Simulation summary

Formula	System	Functional	Remark	Result
gaseous Ge(SH)	name: (sulfanyl)germanium	binary-encounter-Bethe (BEB) theory on Hartree-Fock orbitals with an ωB97M-V threshold	not checked against measurements	peak total electron-impact ionisation cross-section 8.38 Å²; electron energy at the peak of the ionisation cross section 53 eV
gaseous TiCpBr	name: bromo(cyclopentadienyl)titanium	binary-encounter-Bethe (BEB) theory on Hartree-Fock orbitals with an ωB97M-V threshold	not checked against measurements; Hartree-Fock's electronic state may differ from DFT's	peak total electron-impact ionisation cross-section 18.2 Å²; electron energy at the peak of the ionisation cross section 70 eV
gaseous AlH(CF3)	name: hydrido(trifluoromethyl)aluminium	binary-encounter-Bethe (BEB) theory on Hartree-Fock orbitals with an ωB97M-V threshold	not checked against measurements	peak total electron-impact ionisation cross-section 7.42 Å²; electron energy at the peak of the ionisation cross section 92 eV
gaseous CBr2I	name: dibromoiodomethyl radical	binary-encounter-Bethe (BEB) theory on Hartree-Fock orbitals with an ωB97M-V threshold	not checked against measurements	peak total electron-impact ionisation cross-section 14.4 Å²; electron energy at the peak of the ionisation cross section 62 eV
gaseous GeMe3(CH2tBu)	name: trimethyl(neopentyl)germane	binary-encounter-Bethe (BEB) theory on Hartree-Fock orbitals with an ωB97M-V threshold	not checked against measurements	peak total electron-impact ionisation cross-section 25.4 Å²; electron energy at the peak of the ionisation cross section 72 eV
gaseous Rh(CO)2(NO)	name: dicarbonyl(nitrosyl)rhodium	binary-encounter-Bethe (BEB) theory on Hartree-Fock orbitals with an ωB97M-V threshold	not checked against measurements; Hartree-Fock's electronic state may differ from DFT's	peak total electron-impact ionisation cross-section 12.9 Å²; electron energy at the peak of the ionisation cross section 94 eV
gaseous Zr(OMe)4	name: tetramethoxozirconium	binary-encounter-Bethe (BEB) theory on Hartree-Fock orbitals with an ωB97M-V threshold	not checked against measurements; Hartree-Fock's electronic state may differ from DFT's	peak total electron-impact ionisation cross-section 21.6 Å²; electron energy at the peak of the ionisation cross section 84 eV
gaseous HfCl3(acac)	name: (acetylacetonato)trichlorohafnium	binary-encounter-Bethe (BEB) theory on Hartree-Fock orbitals with an ωB97M-V threshold	not checked against measurements; Hartree-Fock's electronic state may differ from DFT's	peak total electron-impact ionisation cross-section 25.3 Å²; electron energy at the peak of the ionisation cross section 78 eV
gaseous SiHClI	name: chloroiodosilyl radical	binary-encounter-Bethe (BEB) theory on Hartree-Fock orbitals with an ωB97M-V threshold	not checked against measurements	peak total electron-impact ionisation cross-section 11.7 Å²; electron energy at the peak of the ionisation cross section 59 eV
gaseous CFClI	name: chlorofluoroiodomethyl radical	binary-encounter-Bethe (BEB) theory on Hartree-Fock orbitals with an ωB97M-V threshold	not checked against measurements	peak total electron-impact ionisation cross-section 10.2 Å²; electron energy at the peak of the ionisation cross section 72 eV
gaseous SnMeF3	name: trifluoro(methyl)tin	binary-encounter-Bethe (BEB) theory on Hartree-Fock orbitals with an ωB97M-V threshold	not checked against measurements	peak total electron-impact ionisation cross-section 8.06 Å²; electron energy at the peak of the ionisation cross section 102 eV
gaseous ZnCl2(NMe3)	name: dichloro(trimethylamine)zinc	binary-encounter-Bethe (BEB) theory on Hartree-Fock orbitals with an ωB97M-V threshold	not checked against measurements	peak total electron-impact ionisation cross-section 19.1 Å²; electron energy at the peak of the ionisation cross section 76 eV
gaseous ZrF3Cl	name: chlorotrifluorozirconium	binary-encounter-Bethe (BEB) theory on Hartree-Fock orbitals with an ωB97M-V threshold	not checked against measurements; Hartree-Fock's electronic state may differ from DFT's	peak total electron-impact ionisation cross-section 8.82 Å²; electron energy at the peak of the ionisation cross section 100 eV
gaseous SeHMe	name: hydrido(methyl)selenium	binary-encounter-Bethe (BEB) theory on Hartree-Fock orbitals with an ωB97M-V threshold	not checked against measurements	peak total electron-impact ionisation cross-section 7.75 Å²; electron energy at the peak of the ionisation cross section 62 eV
gaseous SnCp	name: (cyclopentadienyl)tin	binary-encounter-Bethe (BEB) theory on Hartree-Fock orbitals with an ωB97M-V threshold	not checked against measurements	peak total electron-impact ionisation cross-section 16.1 Å²; electron energy at the peak of the ionisation cross section 61 eV
gaseous GeF4(thf)	name: tetrafluoro(tetrahydrofuran)germanium	binary-encounter-Bethe (BEB) theory on Hartree-Fock orbitals with an ωB97M-V threshold	not checked against measurements	peak total electron-impact ionisation cross-section 16.0 Å²; electron energy at the peak of the ionisation cross section 99 eV
gaseous TaF2Cl3	name: trichlorodifluorotantalum	binary-encounter-Bethe (BEB) theory on Hartree-Fock orbitals with an ωB97M-V threshold	not checked against measurements; Hartree-Fock's electronic state may differ from DFT's	peak total electron-impact ionisation cross-section 13.3 Å²; electron energy at the peak of the ionisation cross section 86 eV
gaseous TaMeCl	name: chloro(methyl)tantalum	binary-encounter-Bethe (BEB) theory on Hartree-Fock orbitals with an ωB97M-V threshold	not checked against measurements; Hartree-Fock's electronic state may differ from DFT's; a ground state's spin is unsure	peak total electron-impact ionisation cross-section 11.7 Å²; electron energy at the peak of the ionisation cross section 66 eV
gaseous GaBr3(PMe3)	name: tribromo(trimethylphosphine)gallium	binary-encounter-Bethe (BEB) theory on Hartree-Fock orbitals with an ωB97M-V threshold	not checked against measurements	peak total electron-impact ionisation cross-section 25.9 Å²; electron energy at the peak of the ionisation cross section 67 eV
gaseous SbS2	name: antimony disulfide	binary-encounter-Bethe (BEB) theory on Hartree-Fock orbitals with an ωB97M-V threshold	not checked against measurements; its ionization threshold is unsure	peak total electron-impact ionisation cross-section 11.7 Å²; electron energy at the peak of the ionisation cross section 56 eV
gaseous SnCl3(SMe)	name: trichloro(methanethiolato)tin	binary-encounter-Bethe (BEB) theory on Hartree-Fock orbitals with an ωB97M-V threshold	not checked against measurements	peak total electron-impact ionisation cross-section 18.2 Å²; electron energy at the peak of the ionisation cross section 69 eV
gaseous AuCl(N2)	name: chloro(dinitrogen)gold	binary-encounter-Bethe (BEB) theory on Hartree-Fock orbitals with an ωB97M-V threshold	not checked against measurements; Hartree-Fock's electronic state may differ from DFT's	peak total electron-impact ionisation cross-section 11.4 Å²; electron energy at the peak of the ionisation cross section 80 eV
gaseous ZrCp(OH)2	name: (cyclopentadienyl)dihydroxozirconium	binary-encounter-Bethe (BEB) theory on Hartree-Fock orbitals with an ωB97M-V threshold	not checked against measurements; Hartree-Fock's electronic state may differ from DFT's	peak total electron-impact ionisation cross-section 18.9 Å²; electron energy at the peak of the ionisation cross section 77 eV
gaseous GaCl2(dmae)	name: dichloro(2-dimethylaminoethoxo)gallium	binary-encounter-Bethe (BEB) theory on Hartree-Fock orbitals with an ωB97M-V threshold	not checked against measurements	peak total electron-impact ionisation cross-section 21.4 Å²; electron energy at the peak of the ionisation cross section 80 eV
gaseous CH3CF2CH3	name: 2,2-difluoropropane	binary-encounter-Bethe (BEB) theory on Hartree-Fock orbitals with an ωB97M-V threshold	-	peak total electron-impact ionisation cross-section 8.72 Å²
gaseous BMe2(NH3)	name: amminedimethylboron	binary-encounter-Bethe (BEB) theory on Hartree-Fock orbitals with an ωB97M-V threshold	not checked against measurements	peak total electron-impact ionisation cross-section 12.3 Å²; electron energy at the peak of the ionisation cross section 67 eV
gaseous RhF3	name: rhodium trifluoride	binary-encounter-Bethe (BEB) theory on Hartree-Fock orbitals with an ωB97M-V threshold	not checked against measurements; Hartree-Fock's electronic state may differ from DFT's	peak total electron-impact ionisation cross-section 6.82 Å²; electron energy at the peak of the ionisation cross section 119 eV
gaseous Rh(C2H4)(CO)	name: carbonyl(ethylene)rhodium	binary-encounter-Bethe (BEB) theory on Hartree-Fock orbitals with an ωB97M-V threshold	not checked against measurements; Hartree-Fock's electronic state may differ from DFT's	peak total electron-impact ionisation cross-section 13.5 Å²; electron energy at the peak of the ionisation cross section 80 eV
gaseous Mg(tBu)Cl	name: (tert-butyl)chloromagnesium	binary-encounter-Bethe (BEB) theory on Hartree-Fock orbitals with an ωB97M-V threshold	not checked against measurements	peak total electron-impact ionisation cross-section 16.8 Å²; electron energy at the peak of the ionisation cross section 68 eV
gaseous WCl5(PMe3)	name: pentachloro(trimethylphosphine)tungsten	binary-encounter-Bethe (BEB) theory on Hartree-Fock orbitals with an ωB97M-V threshold	not checked against measurements; its ionization threshold is unsure; Hartree-Fock's electronic state may differ from DFT's	peak total electron-impact ionisation cross-section 30.6 Å²; electron energy at the peak of the ionisation cross section 72 eV
gaseous BH2(PH3)	name: dihydrido(phosphine)boron	binary-encounter-Bethe (BEB) theory on Hartree-Fock orbitals with an ωB97M-V threshold	not checked against measurements	peak total electron-impact ionisation cross-section 7.78 Å²; electron energy at the peak of the ionisation cross section 60 eV
gaseous SnH3(NH2)	name: amidotrihydridotin	binary-encounter-Bethe (BEB) theory on Hartree-Fock orbitals with an ωB97M-V threshold	not checked against measurements	peak total electron-impact ionisation cross-section 7.74 Å²; electron energy at the peak of the ionisation cross section 64 eV